Calculated properties

Ba3AgWO6F (space group No. 4); HSE06 hybrid DFT; calculated minimum direct band gap: 3.71 eV; calculated Eg (with SOC): 3.59 eV